an O vacancy with added H near the interface of amorphous Al2O3 on amorphous SiO2, 5.2 Å into the amorphous Al2O3 from interface 1 / HSE06 hybrid DFT (remark: one site in one model; not checked against measurements) / dissociation energy for release of a free H atom, defect charge q = -1 in both initial and final states 2.91 eV / H binding energy with EF at the conduction band edge of a-Al2O3 (free-atom reference, positive = bound) 2.23 eV
aqueous conversion of [Ni(NH2OH)(OH)(H2O)4]⁺ (octahedral, triplet, ligand bound by 1 amine N, protonated at O on N) to [Ni(NH2OH)(OH)(H2O)4]⁺ (octahedral, triplet, ligand bound by 1 O on N, protonated at amine N), ligand, in any protonation state: hydroxylamine / LC-ωPBE-D3(BJ)/SMD//B3LYP-D4 with no outer waters (remark: not checked against measurements) / Gibbs energy change under standard-state conditions at 25 °C 24.4 kJ/mol